gas-phase dissociative electron attachment e⁻ + CF3C≡CH → CF2CCH⁻ + F, parent molecule: 3,3,3-trifluoropropyne by B2GP-PLYP-D3(BJ)//ωB97X-D3(BJ) (remark: not checked against measurements) → thermochemical onset at 0 K 3.83 eV
gas-phase DEA reaction e⁻ + B2Br4 → BBr2⁻ + BBr2, parent molecule: diboron tetrabromide by B2GP-PLYP-D3(BJ)//ωB97X-D3(BJ) (remark: not checked against measurements) → thermochemical onset at 0 K 2.81 eV
ion-pair production in the gas phase (e + GaBr3(CO) → CO⁺ + GaBr3⁻ + e) by ωB97M-V//ωB97X-D3(BJ) (remark: not checked against measurements) → thermochemical onset at 0 K 12.42 eV
gas-phase dissociative electron attachment e⁻ + Ir(MeCp)(CO)2 → Ir(CO)2⁻ + MeCp by PBE0-D3(BJ)//ωB97X-D3(BJ) (remark: not checked against measurements) → thermochemical onset at 0 K 2.06 eV
the gas-phase ion-pair formation e⁻ + Mo(allyl) → Mo⁺ + allyl⁻ + e⁻ by ωB97M-V//ωB97X-D3(BJ) (remark: not checked against measurements) → thermochemical onset at 0 K 8.20 eV
gas-phase dissociative electron attachment e⁻ + MgMeCl → MgCl⁻ + CH3 by ωB97M-V//ωB97X-D3(BJ) (remark: not checked against measurements) → thermochemical onset at 0 K 1.21 eV
dissociative electron attachment to gas-phase InCl2(NH3) yielding Cl⁻ and InCl(NH3) by CCSD(T)//ωB97X-D3(BJ) (remark: not checked against measurements) → thermochemical onset at 0 K -1.28 eV
ion-pair dissociation of gaseous MgCl into Mg⁺ and Cl⁻ by electron impact by r²SCAN-D4//ωB97X-D3(BJ) (remark: not checked against measurements) → thermochemical onset at 0 K 7.34 eV
gas-phase dissociative electron attachment e⁻ + ZrCl3(NEt2) → ZrCl3⁻ + NEt2 by r²SCAN-D4//ωB97X-D3(BJ) (remark: not checked against measurements; a ground state's spin is unsure) → thermochemical onset at 0 K 2.41 eV
the gas-phase ion-pair formation e⁻ + CH2F → CH2⁺ + F⁻ + e⁻ by ωB97M-V//ωB97X-D3(BJ) (remark: not checked against measurements) → thermochemical onset at 0 K 12.11 eV
the gas-phase dissociative ionization e⁻ + V(SiH3)Cl3 → V(SiH3)Cl2 + Cl⁺ + 2 e⁻ by ωB97M-V//ωB97X-D3(BJ) (remark: not checked against measurements) → thermochemical onset at 0 K 16.32 eV
the gas-phase dissociative ionization e⁻ + Al(C5Me5)Me → Al(C5Me5) + CH3⁺ + 2 e⁻ by B2GP-PLYP-D3(BJ)//ωB97X-D3(BJ) (remark: not checked against measurements) → thermochemical onset at 0 K 10.82 eV